{"formula": "fluorinated monoclinic HfO2(-111), with 18.3 F per nm², after 4.6 exchanges per nm² of O for 2 F", "case": "one impact of a neutral 50 eV Ar atom, incident along the normal, on a line that passes 0.85 Å from F 2.1 Å below the top and 1.61 Å from Hf 2.9 Å below the top, slab at 0 K, depths below the host's highest atom, negative above it", "xc": "r2SCAN molecular dynamics", "remark": "one trajectory, not a mean", "kinetic energy (KE) of the substrate atoms at a simulation time of 0.8 fs [eV]": 0.00, "kinetic energy (KE) of the substrate atoms at a simulation time of 5 fs [eV]": 0.00, "kinetic energy (KE) of the substrate atoms at a simulation time of 9.2 fs [eV]": 0.00, "kinetic energy (KE) of the substrate atoms at a simulation time of 13.4 fs [eV]": 0.00, "kinetic energy (KE) of the substrate atoms at a simulation time of 17.6 fs [eV]": 0.02, "kinetic energy (KE) of the substrate atoms at a simulation time of 21.9 fs [eV]": 0.57}
{"formula": "NH2- and NH-terminated a-Si3N4 (rearranged structure)", "case": "one impact of a neutral 25 eV H atom, incident along the normal, on a line that passes 1.12 Å from N 4.2 Å below the top and 0.41 Å from Si 5.2 Å below the top, slab at 0 K, depths below the host's highest atom, negative above it", "xc": "r2SCAN molecular dynamics", "remark": "one trajectory, not a mean; a learned potential made the glass", "kinetic energy (KE) of the substrate atoms at a simulation time of 33.6 fs [eV]": 1.27, "kinetic energy (KE) of the substrate atoms at a simulation time of 74 fs [eV]": 1.26}
{"formula": "unterminated amorphous InGaZnO4", "case": "one impact of a neutral 5 eV Cl atom, incident along the normal, aimed at a point 0.1 Å from the highest In atom, on a line that passes 1.69 Å from O at the top and 0.10 Å from In 1.2 Å below the top, slab at 0 K, depths below the host's highest atom, negative above it", "xc": "r2SCAN molecular dynamics", "remark": "one trajectory, not a mean; a learned potential made the glass", "kinetic energy (KE) of the substrate atoms at a simulation time of 1.3 fs [eV]": 0.00, "kinetic energy (KE) of the substrate atoms at a simulation time of 13.1 fs [eV]": 0.01, "kinetic energy (KE) of the substrate atoms at a simulation time of 24.6 fs [eV]": 0.02, "kinetic energy (KE) of the substrate atoms at a simulation time of 36.4 fs [eV]": 0.21, "kinetic energy (KE) of the substrate atoms at a simulation time of 47.5 fs [eV]": 1.37, "kinetic energy (KE) of the substrate atoms at a simulation time of 64.3 fs [eV]": 2.84}
{"formula": "bare W(100)", "case": "one impact of a neutral 25 eV He atom, incident along the normal, on a line that passes 0.93 Å from W at the top and 1.44 Å from W 1.5 Å below the top, slab at 0 K, depths below the host's highest atom, negative above it", "xc": "r2SCAN molecular dynamics", "remark": "one trajectory, not a mean", "kinetic energy (KE) of the substrate atoms at a simulation time of 0.4 fs [eV]": 0.00, "kinetic energy (KE) of the substrate atoms at a simulation time of 2.2 fs [eV]": 0.00, "kinetic energy (KE) of the substrate atoms at a simulation time of 4.1 fs [eV]": 0.00, "kinetic energy (KE) of the substrate atoms at a simulation time of 6 fs [eV]": 0.00, "kinetic energy (KE) of the substrate atoms at a simulation time of 8 fs [eV]": 0.03, "kinetic energy (KE) of the substrate atoms at a simulation time of 10.4 fs [eV]": 0.34}
{"formula": "F-bearing amorphous SiO2, rearranged", "case": "one impact of a neutral 35 eV Ar atom, incident along the normal, aimed at a point 0.1 Å from the highest Si atom, on a line that passes 0.89 Å from F 0.8 Å above the top and 0.10 Å from Si 0.4 Å below the top, slab at 0 K, depths below the host's highest atom, negative above it", "xc": "r2SCAN molecular dynamics", "remark": "one trajectory, not a mean; a learned potential made the glass", "kinetic energy (KE) of the substrate atoms at a simulation time of 34.9 fs [eV]": 18.02, "kinetic energy (KE) of the substrate atoms at a simulation time of 51.2 fs [eV]": 17.50, "kinetic energy (KE) of the substrate atoms at a simulation time of 65.7 fs [eV]": 16.45, "kinetic energy (KE) of the substrate atoms at a simulation time of 80.3 fs [eV]": 14.77, "kinetic energy (KE) of the substrate atoms at a simulation time of 122.1 fs [eV]": 9.59, "kinetic energy (KE) of the substrate atoms at a simulation time of 204 fs [eV]": 9.93}
{"formula": "clean Si(100)-p(2×2) asymmetric-dimer surface after addition of 10.2 Cl/nm²", "case": "one impact of a neutral 15 eV Ar atom, incident along the normal, aimed at a point 0.1 Å from the highest atom, which is Cl, on a line that passes 0.10 Å from Cl 1.0 Å above the top and 1.68 Å from Si at the top, slab at 0 K, depths below the host's highest atom, negative above it", "xc": "r2SCAN molecular dynamics", "remark": "one trajectory, not a mean", "kinetic energy (KE) of the substrate atoms at a simulation time of 107.2 fs [eV]": 4.35, "kinetic energy (KE) of the substrate atoms at a simulation time of 149.2 fs [eV]": 5.29, "kinetic energy (KE) of the substrate atoms at a simulation time of 233.2 fs [eV]": 5.18, "kinetic energy (KE) of the substrate atoms at a simulation time of 359.2 fs [eV]": 3.85, "kinetic energy (KE) of the substrate atoms at a simulation time of 485.2 fs [eV]": 4.17, "kinetic energy (KE) of the substrate atoms at a simulation time of 569.2 fs [eV]": 3.29}
{"formula": "GaN(10-10) surface without adsorbates", "case": "one impact of a neutral 15 eV Ar atom, incident along the normal, on a line that passes 1.79 Å from N at the top and 1.80 Å from Ga 0.3 Å below the top, slab at 0 K, depths below the host's highest atom, negative above it", "xc": "r2SCAN molecular dynamics", "remark": "one trajectory, not a mean", "kinetic energy (KE) of the substrate atoms at a simulation time of 63.2 fs [eV]": 5.38, "kinetic energy (KE) of the substrate atoms at a simulation time of 79.8 fs [eV]": 2.79, "kinetic energy (KE) of the substrate atoms at a simulation time of 93.9 fs [eV]": 2.67, "kinetic energy (KE) of the substrate atoms at a simulation time of 107.9 fs [eV]": 4.21, "kinetic energy (KE) of the substrate atoms at a simulation time of 121.9 fs [eV]": 4.37, "kinetic energy (KE) of the substrate atoms at a simulation time of 163.3 fs [eV]": 5.31}
{"formula": "clean Ru(0001) surface", "case": "one impact of a neutral 25 eV F atom, incident along the normal, on a line that passes 0.77 Å from Ru at the top and 1.30 Å from Ru 2.0 Å below the top, slab at 0 K, depths below the host's highest atom, negative above it", "xc": "r2SCAN molecular dynamics", "remark": "one trajectory, not a mean", "kinetic energy (KE) of the substrate atoms at a simulation time of 0.5 fs [eV]": 0.00, "kinetic energy (KE) of the substrate atoms at a simulation time of 4.3 fs [eV]": 0.00, "kinetic energy (KE) of the substrate atoms at a simulation time of 8 fs [eV]": 0.00, "kinetic energy (KE) of the substrate atoms at a simulation time of 12.9 fs [eV]": 1.71, "kinetic energy (KE) of the substrate atoms at a simulation time of 18.4 fs [eV]": 7.72, "kinetic energy (KE) of the substrate atoms at a simulation time of 23.4 fs [eV]": 7.96}
{"formula": "clean Cu(111) surface", "case": "one impact of a neutral 25 eV Ar atom, incident along the normal, aimed at a point 0.1 Å from the highest Cu atom, on a line that passes 0.10 Å from Cu at the top and 1.36 Å from Cu 2.1 Å below the top, slab at 0 K, depths below the host's highest atom, negative above it", "xc": "r2SCAN molecular dynamics", "remark": "one trajectory, not a mean", "kinetic energy (KE) of the substrate atoms at a simulation time of 513.7 fs [eV]": 3.49}